CuSn₄ (Ccce, #68) by DFT (r2SCAN) (remark: without LO-TO splitting) => highest phonon wavenumber at q = 0 (without LO–TO splitting) 150 1/cm
ZrSnS₂Se₂ (P2/m, #10) by PBE+D3(BJ) (remark: without LO-TO splitting) => highest phonon wavenumber at q = 0 (without LO–TO splitting) 302 1/cm
RuIrNiCu (Pmm2, #25) by PET-OMat-S (machine-learned potential) (remark: without LO-TO splitting) => highest phonon wavenumber at q = 0 (without LO–TO splitting) 241 1/cm
CoNi₂Cu₃ (Pmmm, #47) by MACE-MPA-0 (machine-learned potential) (remark: without LO-TO splitting) => highest phonon wavenumber at q = 0 (without LO–TO splitting) 256 1/cm
Hf3S4Se2 (C2/m) by PET-MAD-S 1.6+D3(BJ) (machine-learned potential) (remark: without LO-TO splitting) => highest phonon wavenumber at q = 0 (without LO–TO splitting) 316 1/cm
Ta₂W₂Mo (Cm, #8) by EAM (force field) (remark: without LO-TO splitting) => highest phonon wavenumber at q = 0 (without LO–TO splitting) 228 1/cm
BiSb₃Se₄Te₂ (Pm, #6) by SevenNet-l3i5+D3(BJ) (machine-learned potential) (remark: without LO-TO splitting) => highest phonon wavenumber at q = 0 (without LO–TO splitting) 186 1/cm
ScCu₃In₂O₆ (C2/m, #12) by SevenNet-0 (machine-learned potential) (remark: without LO-TO splitting) => highest phonon wavenumber at q = 0 (without LO–TO splitting) 656 1/cm
Zn₅S₂Se₂Te (I4̄m2, #119) by Stillinger-Weber (force field) (remark: without LO-TO splitting) => highest phonon wavenumber at q = 0 (without LO–TO splitting) 443 1/cm
YIrCoSi₂ (I4̄m2, #119) by PET-OMat-S (machine-learned potential) (remark: without LO-TO splitting) => highest phonon wavenumber at q = 0 (without LO–TO splitting) 447 1/cm
Cu₅Al (C2/m, #12) by EAM (force field) (remark: without LO-TO splitting) => highest phonon wavenumber at q = 0 (without LO–TO splitting) 302 1/cm
Pb₂SSe (P3m1, #156) by PET-MAD-S 1.6 (machine-learned potential) (remark: without LO-TO splitting) => highest phonon wavenumber at q = 0 (without LO–TO splitting) 192 1/cm
Na₃Cl₂Br (P6̄m2, #187) by MACE-MPA-0 (machine-learned potential) (remark: without LO-TO splitting) => highest phonon wavenumber at q = 0 (without LO–TO splitting) 252 1/cm
Cd₂Zn₃Se₄Te (Imm2, #44) by Stillinger-Weber (force field) (remark: without LO-TO splitting) => highest phonon wavenumber at q = 0 (without LO–TO splitting) 323 1/cm
Al₂NP (R3̄m, #166) by DFT (PBE) (remark: without LO-TO splitting) => highest phonon wavenumber at q = 0 (without LO–TO splitting) 477 1/cm
RuNiSi₄ (P4/mmm, #123) by DFT (PBE) (remark: without LO-TO splitting) => highest phonon wavenumber at q = 0 (without LO–TO splitting) 382 1/cm
SnBiSbTe4 (R3m) by DFT-LDA (remark: without LO-TO splitting) => highest phonon wavenumber at q = 0 (without LO–TO splitting) 160 1/cm
TiWO5 (Pmn21) by MACE-MPA-0 (machine-learned potential) (remark: without LO-TO splitting) => highest phonon wavenumber at q = 0 (without LO–TO splitting) 880 1/cm
LaLuO₃ (P3m1, #156) by MACE-MPA-0+D3(BJ) (machine-learned potential) (remark: without LO-TO splitting) => highest phonon wavenumber at q = 0 (without LO–TO splitting) 515 1/cm
Ga4AlPAs4 (I-4m2) by DFT (PBEsol) (remark: without LO-TO splitting) => highest phonon wavenumber at q = 0 (without LO–TO splitting) 385 1/cm
Li₂PdH₄ (I4/mmm, #139) by PET-OMat-S (machine-learned potential) (remark: without LO-TO splitting) => highest phonon wavenumber at q = 0 (without LO–TO splitting) 1854 1/cm
Ga4AlP5 (R3m) by PET-MAD-S 1.6+D3(BJ) (machine-learned potential) (remark: without LO-TO splitting) => highest phonon wavenumber at q = 0 (without LO–TO splitting) 464 1/cm
CdZn4S4Te (R3m) by DFT (PBE) (remark: without LO-TO splitting) => highest phonon wavenumber at q = 0 (without LO–TO splitting) 320 1/cm
PtGe₄ (P4/nbm, #125) by PET-MAD-S 1.6 (machine-learned potential) (remark: without LO-TO splitting) => highest phonon wavenumber at q = 0 (without LO–TO splitting) 197 1/cm